First-principles data

- Mg4VO5 in No. 139: r²SCAN+U shear modulus of elasticity 129 GPa, Young's modulus of elasticity 310 GPa
- Tl3TaTe4 in No. 217: r²SCAN+rVV10 shear modulus of elasticity 8 GPa, Young's modulus of elasticity 20 GPa
- In2WN4 in No. 122: r²SCAN+rVV10 shear modulus of elasticity 40 GPa, Young's modulus of elasticity 110 GPa
- In6Sn5 in I4/mmm: GGA-PBEsol shear modulus of elasticity 9 GPa, Young's modulus of elasticity 27 GPa
- ZnIn4P4Te in R3m: r2SCAN meta-GGA shear modulus of elasticity 19 GPa, Young's modulus of elasticity 50 GPa
- VWO5 in No. 31: r²SCAN+U shear modulus of elasticity 57 GPa, Young's modulus of elasticity 148 GPa
- CdSn2I6 in C2/m: r²SCAN+rVV10 shear modulus of elasticity 10 GPa, Young's modulus of elasticity 25 GPa
- SnIF in No. 4: r2SCAN meta-GGA shear modulus of elasticity 6 GPa, Young's modulus of elasticity 15 GPa